Simulation summary

With GGA-PBEsol, we obtain for the Pt_Ru defect in intermetallic TaRu2Al (P4/mmm) (site fraction 1/16) a lattice constant a of 3.082 Å, a lattice constant c of 6.066 Å, a mean distance from the doped site to its 14 nearest neighbours of 2.853 Å and a change in volume per atom of 0.343 %. Calculations on the (110) surface of intermetallic VMn (Pm-3m) (6.0 Å slab) with DFT-LDA (remark: doubtful) yield a work function of 5.08 eV. With GGA-PBEsol, we obtain for the (0001) surface of indium sulphide (In2S3) (R-3c) (11.7 Å slab) a surface energy of 0.20 J/m2. Calculations on a neutral H interstitial in Mg2SSe (R3m) (32-atom cell) with r²SCAN (remark: doubtful) yield a largest spin moment on one atom of 0.567 μB. Calculations on the Cd_Al defect in ordered Ga0.5Al0.5N (R3m) (site fraction 1/7) with SevenNet-l3i5+D3(BJ) (machine-learned potential) yield a substitution energy of 5.18 eV. Calculations on a neutral Nb-on-Hf antisite in HfNbCN (R3m) (28-atom cell, from the pure elements) with r²SCAN yield a formation energy of 1.27 eV. With r2SCAN+D3(BJ), we obtain for the Ta_i⁰ defect in PdTaNbS6 (palladium tantalum niobium sulfide) (Cm) (cell size N_atoms = 27) a density of states within about 0.4 eV of the Fermi level of 0.274 states/eV per atom. With PW91, we obtain for the C_P defect (site 2 of 5) in ordered Ga0.5Al0.5P0.625As0.375 (Cm) (site fraction 1/10) (remark: doubtful: it includes the strain energy of another functional's geometry) a substitution energy of 2.68 eV.